[BLYP] AlBN2 (space group P3m1), +2.4% uniaxial deformation along [0001], cell otherwise fixed: average high-frequency dielectric constant = 4.787, long-wavelength refractive index n∞ averaged over polarisation directions = 2.188, birefringence (ne − no) = 0.030